Calculated properties

Calculations on ScCr6Ge6 (10-11) in P6/mmm, #191 (d_slab = 7.6 Å) with LDA (remark: doubtful: the cells may be in different spin or electronic states, so their differences needn't come from the stated change) yield a net magnetization of 0.3 Bohr magnetons per atom. With HSE06, we obtain for an aluminum dopant on a cadmium site (AlCd) (site 2 of 2) in CdZn2S3 in Cm, #8 (1 in every 6 substituted) (remark: doubtful: it includes the strain energy of another functional's geometry) a substitution energy E_sub of 0.5 eV. With MEAM (force field), we obtain for Co2Ni3Al2 in C2/m, #12 a lowest zone-center optical phonon frequency (negative if imaginary) of 149.2 cm^-1. Calculations on an indium dopant on a mercury site (InHg) (site 1 of 3) in Cd2Hg5Te7 in I-4m2, #119 (1 in every 10 substituted) with GAM yield a calculated HOMO-LUMO gap of 0.000 eV.